Simulation summary

Within HSE06 ΔSCF on r2SCAN+rVV10 geometries, a C atom (in C7H12NOZr; bonded to H, 2 C and Zr; one of 5 alike) of the adsorbed product of the step O-Zr(C5H5)(NMe2)2* + H2O → O-Zr(C5H5)(NMe2)(OH)* + HNMe2 (earlier: ZrCp(NMe2)3 binds at O-H and loses NMe2 as HNMe2) on monoclinic ZrO₂(1̄11) hydroxylated to 4.5 bridged OH groups/nm² (adsorption density 0.75 nm⁻²) (remark: not checked against measurements; the product may have lower forms) is found to have a core-level C 1s binding-energy shift (relative to C bonded to H, 2 C and Zr in gaseous ZrCp(NMe2)3) of -0.38 eV.
Within HSE06 (partly with r2SCAN force constants) + T-matrix and Boltzmann transport, Cr on Si's site in diamond cubic Si [Fd-3m] (neutral, 2 unpaired electrons) (remark: the same calculation in r2SCAN missed its lab check; leaves out scattering by the defect's spin or reorientation; from a small supercell, whose images affect the defect strongly) is found to have a critical defect concentration for a 10% drop in κL at 300 K of 4.3e+18 per cm³ and a critical defect concentration for a 50% drop in κL at 300 K of 8.8e+19 per cm³.
Within ωB97M-V/SMD//B3LYP-D4 with 12 explicit outer waters and a learned potential's vibrations, the aqueous conversion of [Si(C9H6NO)(OH)3] (trigonal bipyramidal, singlet, ligand bound by 1 phenolic O and 1 ring N) to [Si(C9H6NO)(OH)3] (tetrahedral, singlet, ligand bound by 1 phenolic O) (ligand, in any protonation state: 8-hydroxyquinolinate) (remark: not checked against measurements; unsure by about 10 kJ/mol) is found to have a standard free energy change ΔG° at 25 °C of 8.0 kJ mol⁻¹.
A surface Co atom (bonded to 7 Si, and to Ge of the adsorbate; 0.5 Å below the adsorbate-free surface's top heavy atom) beside reacted GeH4 (split into GeH2 (on Co and Si) and 2 × H (on Si)) on bare CoSi2(111), ending in a Si-Co-Si trilayer (coverage 0.91 per nm²) was studied in r2SCAN ΔSCF on r2SCAN+rVV10 geometries (remark: its lab check passed, but had no case like this; other products may be lower), where its Co 2p3/2 binding energy shift relative to the substrate peak equals 0.10 eV, its ΔBE_initial(Co 2p3/2) vs. substrate peak equals 0.14 eV and its core-hole screening contribution to the Co 2p3/2 BE shift relative to the substrate signal equals -0.04 eV.
Ge–Ge bond scission by HF₂⁻ in water for the germanium model cluster Ge(GeH₃)₃–GeH₃ (with 3 extra water molecules treated explicitly, 1 mol L⁻¹ etchant, direct pathway involving no adduct) was studied in ωB97M-V/C-PCM//B3LYP-D4 (remark: this method missed its lab check; ωB97M-V's barriers for Ge and SiGe are far above those from measured etch rates), where its ΔG‡ at 25 °C (maximum rise in G from the reactants or any prior minimum) equals 183.5 kJ mol⁻¹ and its log10 of the Eyring rate constant per bond (s⁻¹) at 25 °C and 1 M etchant equals -19.4.
AlH(CH₃)F(ads) → AlH(CH₃)(ads) + F(ads) on RhAl(110) with mixed Al/Rh termination was studied in harmonic transition-state theory on r2SCAN+rVV10//rev-vdW-DF2 (remark: the same calculation in rev-vdW-DF2 missed its lab check on barriers; a bond is so stretched that an adsorbate may be little more than its pieces; the saddle has no imaginary mode on a rigid slab), where its log10 of the reverse rate constant in s⁻¹ at 300 °C, per site at unit coverages equals 10.3.
Within r2SCAN+rVV10, the (110) surface of copper is found to have a WF of 4.44 eV.
Within ωB97M-V//r2SCAN+rVV10, the reaction C5H13O3Si* + H* → C5H14O3Si at a full inhibitor layer of trimethoxy(propyl)silane (bound by Si(nPr)(OMe)3 + H* → SiC5H13O2* + CH4O; 2.5 per nm²) on a-HfO₂ with an OH site density of 6.7 sites/nm² (A = 1.19 nm² per cell) (remark: r2SCAN+rVV10 missed its lab check on layers' densities and losses; a higher saddle may lie on the way; one patch of a glass that a learned potential made) is found to have an Ea of 1.30 eV.
A C atom (bonded to 3 H and Al; C-Al 1.96 Å) of intact adsorbed AlMe2Cl on α-cristobalite SiO2(101) with 4.9 single silanols per nm² (coverage 0.61 per nm²) was studied in HSE06 ΔSCF on r2SCAN+rVV10 geometries (remark: not checked against measurements), where its C 1s core-level shift (CLS) referenced to C coordinated by 3 H and Al in the free AlMe2Cl molecule equals -0.91 eV.
Within RPBE ΔSCF on r2SCAN+rVV10 geometries, a C atom (bonded to 2 H, C and S) of intact adsorbed BuSH on clean RuAl(110) slab (adsorption density 1.00 nm⁻²) (remark: its lab check passed, but had no case like this; at best metastable, as a reacted form is lower) is found to have a C 1s BE (vs. EF, one-point calibration to experiment) of 284.97 eV.
The reaction MoCp2H2 → C10H11Mo* + H* (by C-H scission; MoCp2H2 = bis(cyclopentadienyl)dihydridomolybdenum) at a full inhibitor layer of acetylacetone (enol) (bound by Hacac → C5H7O2* + ½ H2; 2.7 per nm²) on W(110) (clean surface) (1.48 nm² periodic slab, gas held at 10 Pa) was studied in transition-state theory on r2SCAN+rVV10 (remark: not checked against measurements; assumes that the H is carried off; the inhibitors move aside, over an unknown barrier; with estimated vibrations), where its lg(r_net / s⁻¹) per site, competing pathways excluded, T = 150 °C equals -23.4, its lg(r_net / s⁻¹) per site, competing pathways excluded, T = 250 °C equals -19.2 and its lg(r_net / s⁻¹) per site, competing pathways excluded, T = 350 °C equals -16.3.
the aqueous oxidation of the Si-Si bond of SiH(OH)-SiH2 in the ring SiH(OH)(SiH2)3 (a cluster model of amorphous silicon) by peracetic acid (stepwise oxidative pathway, 1 M etchant, 3 added explicit waters) was studied in ωB97M-V/SMD//B3LYP-D4 (remark: this method missed its lab check), where its ΔG‡ at 25 °C (maximum rise in G from the reactants or any prior minimum) equals 72.1 kJ mol⁻¹, its log10 of the Eyring rate constant per bond (s⁻¹) at 25 °C and 1 M etchant equals 0.2 and its log10 of the bimolecular Eyring rate constant per bond (L mol⁻¹ s⁻¹, 25 °C, dilute limit) equals 0.2.